DFT results

## CsNaH₂I₄ [I422, tetragonal]
PET-MAD-S 1.6 (machine-learned potential) results
lowest zone-centre optic mode frequency (negative when imaginary): -75.62 cm^-1

## ordered Cd₀.₂Zn₀.₈Te [P3m1, trigonal]
PET-OMat-S (machine-learned potential) results
lowest zone-centre optic mode frequency (negative when imaginary): 15.22 cm^-1

## Cd₄S₂SeTe [R3m, rhombohedral], +0.75% [11̄00] uniaxial strain
GGA-PBEsol results
lowest zone-centre optic mode frequency (negative when imaginary): 23.87 cm^-1

## Ti₂HfMo₂ [R3̄m, rhombohedral]
MACE-MPA-0 (machine-learned potential) results
lowest zone-centre optic mode frequency (negative when imaginary): 132.2 cm^-1

## ordered Cd₀.₅Hg₀.₅Se [R3m, rhombohedral]
rVV10 results
lowest zone-centre optic mode frequency (negative when imaginary): 16.22 cm^-1

## BaMg₂AgZn [I4mm, tetragonal]
optPBE-vdW results
lowest zone-centre optic mode frequency (negative when imaginary): 80.13 cm^-1

## In₂GaNAs₂ [P3m1, trigonal]
DFT-LDA results
lowest zone-centre optic mode frequency (negative when imaginary): 37.50 cm^-1

## CdHg₅S₂Se₄ [P1, triclinic]
PET-MAD-S 1.6 (machine-learned potential) results
lowest zone-centre optic mode frequency (negative when imaginary): 19.13 cm^-1

## RbScO₂ [P6₃/mmc, hexagonal], under 1.5 GPa pressure
r²SCAN results
lowest zone-centre optic mode frequency (negative when imaginary): 72.16 cm^-1

## LuZn₂In [Fm3̄m, cubic]
HSE results
lowest zone-centre optic mode frequency (negative when imaginary): 107.0 cm^-1

## Cd₃HgZn₂Se₆ [P3m1, trigonal]
r²SCAN results
lowest zone-centre optic mode frequency (negative when imaginary): 19.65 cm^-1
average lattice thermal conductivity at 300 K: 1.860 W/m-K
κL (⊥ c, 300 K): 2.216 W/m-K
lattice thermal conductivity (κxx + κyy + κzz)/3 at 300 K with one isotope per element: 1.883 W/m-K

## hexagonal molybdenum monophosphide, shear strain of +1.5% between the [112̄0] and [11̄00] directions
MACE-MPA-0 (machine-learned potential) results
lowest zone-centre optic mode frequency (negative when imaginary): 197.6 cm^-1

## BaPtBiO₆ [P312, trigonal], -0.5% [112̄0] uniaxial strain
GGA-PBEsol results
lowest zone-centre optic mode frequency (negative when imaginary): 89.19 cm^-1

## CdGeAsSb [Cc, monoclinic], constrained to the CdSnAsSb lattice
GGA-PBEsol results
lowest zone-centre optic mode frequency (negative when imaginary): 44.74 cm^-1

## In6SbAs5 [Cm]
GGA-PBEsol results
lowest zone-centre optic mode frequency (negative when imaginary): 32.80 cm^-1

## Ra₂SrCaBr₈ [C2/m, monoclinic]
r²SCAN results
lowest zone-centre optic mode frequency (negative when imaginary): 17.96 cm^-1
mean electronic dielectric constant ε∞: 3.110
directionally averaged long-wavelength refractive index: 1.764